First-principles data

[hybrid DFT (HSE06)] Si vacancy near the interface of HfO2/SiO2 on Si0.75Ge0.25(001) strained in-plane to Si, distance into Si0.75Ge0.25 from interface 4 of 4.5 Å, interface 4 being the lower (001) face of Si0.75Ge0.25 against SiO2, neighbours 1 Ge + 3 Si (remark: one site in one model; one charge is only metastable; includes a wider rearrangement of the stack; not converged with the cell's size; this method missed its lab check): vertical CTL from q = +2 to q = +1 with respect to the Si0.75Ge0.25 VBM = -0.19 eV, energy gained by relaxing the defect in charge state +1 from the geometry of charge state +2 = 0.16 eV, ΔQ between the relaxed geometries of charge states +2 and +1 = 2.2 amu^½ Å